Computed values

Q: What does RPBE give for diffusion of the pair of substitutional Cl and a vacancy on Si sites along the Σ3 (112)[1-10] symmetric tilt grain boundary in fluorite CoSi2 (remark: not checked against measurements)?
A: The migration barrier (along [1-10]) is 1.59 eV, the migration barrier (along [11-1]) is 2.49 eV, the migration barrier in the easiest direction minus the bulk's is -0.01 eV and the migration barrier in the easiest direction minus the bulk's, plus the segregation energy is -1.49 eV.

Task: estimate the harmonic transition-state theory on rev-vdW-DF2 result for the surface reaction Si2H6* + F* → SiH3SiH2* + HF* on an Si/Ti-terminated C54-TiSi2(131) slab in the a < b < c axis setting (remark: this method missed its lab check on barriers; an adsorbate has partly split).
Answer: log10 of the backward rate constant in s⁻¹ (300 °C, per site at unit coverages) 2.1